Mg5Y3 [Cmmm], Mg-site Ca (site 3 of 3), 1 out of 20; SG4 (remark: doubtful: it includes the strain energy of another functional's geometry); substitutional energy: 0.77 eV
LaMn2BSi2 [P4/mmm], B-site C, 1 out of 4; r²SCAN+rVV10 (remark: doubtful); substitutional energy: 0.29 eV